Calculated properties

According to phonons alone in r²SCAN, at 300 K, RuThSi₃ [No. 107] has a r2SCAN electron mean free path at 300 K of 7.7 nm. According to r²SCAN+rVV10, HfNF [No. 59] has a net spin moment of 0.0 μB per atom. According to DFT (r2SCAN), Ti₂CdBaO₆ [No. 148] (window: 120 400) has a phonon frequency ω of the strongest Raman-active mode with 120 < ω < 400 cm⁻¹ of 334 1/cm, a scattering efficiency S of the strongest band at Raman shifts from 120 to 400 cm⁻¹ of 333.3 10⁻⁹ per cm and steradian, a total Raman efficiency S_tot in the 120–400 cm⁻¹ window without LO lines of 1030.9 10⁻⁹ per cm and steradian, an area of the strongest Raman peak at 120–400 cm⁻¹ normalized to the total area above 50 cm⁻¹ (LO phonons omitted) of 21 % and an ω_max(Γ) without LO-TO splitting of 756 1/cm. According to DFT (r2SCAN), Sn₃SeS₂ [No. 143] has an ion-clamped dielectric constant of 9.45, a frequency of the softest optical mode at the Brillouin-zone center of 42 1/cm and a highest Γ-point phonon frequency including LO–TO splitting of 286 1/cm. At the r²SCAN+rVV10 level, Bi₃CsS₅ [No. 62] shows a frequency of the softest optical mode at the Brillouin-zone center of 4 1/cm, a highest Γ-point phonon frequency including LO–TO splitting of 301 1/cm and a mean polar phonon frequency of 94 1/cm. At the derived from perturbation theory for the dielectric response (r²SCAN) level, ZrRa₂Se₄ [No. 139] shows a largest principal refractive index of 2.81 and a maximum principal value of the zirconium Born effective charge tensor of 8.56 e. According to vdW-DF3-opt2, ordered TaSe₁.₅S₁.₅ [No. 6] has a crystallographic density Dx of 7.37 g cm⁻³, an energy relative to competing phases of 31 meV atom⁻¹ and a Fermi-level density of states of 0.26 per eV per atom. According to r²SCAN+rVV10, KCsTe₃ [No. 44] has a net spin moment of 0.0 μB per atom.